Computed values

CaMg₂ in Fd-3m by phonons alone in r2SCAN, at 300 K => electron λ_mfp (300 K, r2SCAN) 16.0 nm
Al₄Be₁₆Rh₃Ru in R3m by phonons alone in r2SCAN, at 300 K => electron λ_mfp (300 K, r2SCAN) 19.4 nm
C₆MoScTi₂W₂ in R3m by phonons alone in r2SCAN, at 300 K => electron λ_mfp (300 K, r2SCAN) 4.1 nm
C₈K in Fddd by phonons alone in r2SCAN, at 300 K => electron λ_mfp (300 K, r2SCAN) 20.5 nm
Ti2ReOs in Fm-3m by phonons alone in r2SCAN, at 300 K => electron λ_mfp (300 K, r2SCAN) 11.1 nm
Ag₂Li₂Pd in I4/mmm by phonons alone in r2SCAN, at 300 K => electron λ_mfp (300 K, r2SCAN) 22.7 nm
PdGa in P213 by phonons alone in r2SCAN, at 300 K => electron λ_mfp (300 K, r2SCAN) 12.0 nm
Cu₂YZn in P6₃/mmc by phonons alone in r2SCAN, at 300 K => electron λ_mfp (300 K, r2SCAN) 4.6 nm
MgHfAgB3 in P-3m1 by phonons alone in r2SCAN, at 300 K => electron λ_mfp (300 K, r2SCAN) 24.2 nm
B₃BeTi₂ in Imm2 by phonons alone in r2SCAN, at 300 K => electron λ_mfp (300 K, r2SCAN) 13.3 nm
Ca2Pt6B in Fm-3m by phonons alone in r2SCAN, at 300 K => electron λ_mfp (300 K, r2SCAN) 13.8 nm
ordered Mg₀.₅Cd₀.₅In in P4/mmm by phonons alone in r2SCAN, at 300 K => electron λ_mfp (300 K, r2SCAN) 10.8 nm
Hf2B2C in R-3m by phonons alone in r2SCAN, at 300 K => electron λ_mfp (300 K, r2SCAN) 35.1 nm
B₄Pa in P4/mbm by phonons alone in r2SCAN, at 300 K => electron λ_mfp (300 K, r2SCAN) 9.6 nm
MoTc₂Ti in Fm-3m by phonons alone in r2SCAN, at 300 K => electron λ_mfp (300 K, r2SCAN) 21.9 nm
ScO in P63/mmc by phonons alone in r2SCAN, at 300 K => electron λ_mfp (300 K, r2SCAN) 4.8 nm